Calculated properties

fluorite-type SrCl2 (Fm-3m)
functional: r²SCAN+D3
TO phonon at Γ: 146 cm⁻¹
measured: zone-centre TO phonon 148 cm⁻¹ (fluorite, 298 K)

scheelite-type SrMoO4 (I4_1/a, No. 88)
functional: PBE0
remark: the highest polar mode's
TO phonon at Γ: 827 cm⁻¹